Task: estimate the r2SCAN result for InGaAs2 (R-3m).
Answer: density 6.638 g/cm³, mean distance to the nearest neighbour 2.717 Å, lattice constant a 3.886 Å, lattice constant c 19.19 Å and mean distance from the As site to its 6 nearest neighbours 2.757 Å

Q: What does PBEsol give for Pt4GeSi (#26)?
A: The density is 16.32 g/cm³, the mean distance to the nearest neighbour is 2.408 Å, the lattice constant a is 3.553 Å, the lattice constant b is 7.739 Å, the lattice constant c is 6.518 Å and the mean distance from the Pt site to its 13 nearest neighbours is 2.884 Å.

Task: estimate the PBEsol result for Be3ZnO3Te (#6).
Answer: density 3.994 g/cm³, mean distance to the nearest neighbour 1.749 Å, lattice constant a 5.923 Å, lattice constant b 2.838 Å, lattice constant c 6.632 Å and β of the conventional cell 91.60 °

Task: estimate the PBEsol result for NbSi3C4 (#156).
Answer: density 4.147 g/cm³, mean distance to the nearest neighbour 1.915 Å, lattice constant a 3.139 Å, lattice constant c 10.57 Å and mean distance from the Nb site to its 4 nearest neighbours 2.067 Å

Q: What does PBE give for SbBN2 (#59)?
A: The density is 5.481 g/cm³, the mean distance to the nearest neighbour is 1.640 Å, the lattice constant a is 2.729 Å, the lattice constant b is 4.689 Å, the lattice constant c is 7.603 Å and the mean distance from the Sb site to its 3 nearest neighbours is 2.284 Å.

Q: What does PBEsol give for HfGe2SiO8 (#35)?
A: The density is 6.779 g/cm³, the mean distance to the nearest neighbour is 1.853 Å, the lattice constant a is 6.261 Å, the lattice constant b is 6.399 Å, the lattice constant c is 5.867 Å and the mean distance from the Hf site to its 6 nearest neighbours is 2.040 Å.

Q: What does PBE give for CdZnSe2 (#115)?
A: The density is 5.247 g/cm³, the mean distance to the nearest neighbour is 2.546 Å, the lattice constant a is 4.201 Å, the lattice constant c is 6.021 Å and the shortest distance from Cd to another atom is 2.668 Å.

Q: What does PBE give for MnRuSn4 (#97)?
A: The density is 8.682 g/cm³, the mean distance to the nearest neighbour is 2.808 Å, the lattice constant a is 6.633 Å, the lattice constant c is 5.484 Å and the mean distance from the Ru site to its 10 nearest neighbours is 2.821 Å.

Experimentally, GeO2 (P41212) has a = 4.99, c = 7.06 Å (α-cristobalite type). Experimentally, GeO2 (phase not stated) has a density of 4.228 g/cm³ (given as specific gravity).
Q: What does PBE give for α-cristobalite GeO2 (P41212)?
A: The density is 3.662 g/cm³, the mean distance to the nearest neighbour is 1.765 Å, the lattice constant a is 5.096 Å, the lattice constant c is 7.307 Å and the mean distance from the Ge site to its 4 nearest neighbours is 1.767 Å.

Q: What does PBE give for Fe2OF3 (#63) (remark: not the ground state)?
A: The density is 4.231 g/cm³, the mean distance to the nearest neighbour is 2.002 Å, the lattice constant a is 7.073 Å, the lattice constant b is 6.640 Å, the lattice constant c is 6.175 Å and the shortest distance from Fe to another atom is 1.898 Å.

Q: What does PBE give for ZnTiCSe (#160)?
A: The density is 4.696 g/cm³, the mean distance to the nearest neighbour is 2.076 Å, the lattice constant a is 3.683 Å, the lattice constant c is 18.44 Å and the mean distance from the Se site to its 4 nearest neighbours is 2.552 Å.

Q: What does r2SCAN give for NbZrTi2Si8 (#38)?
A: The density is 4.663 g/cm³, the mean distance to the nearest neighbour is 2.515 Å, the lattice constant a is 7.200 Å, the lattice constant b is 3.567 Å, the lattice constant c is 13.99 Å and the mean distance from the Nb site to its 10 nearest neighbours is 2.746 Å.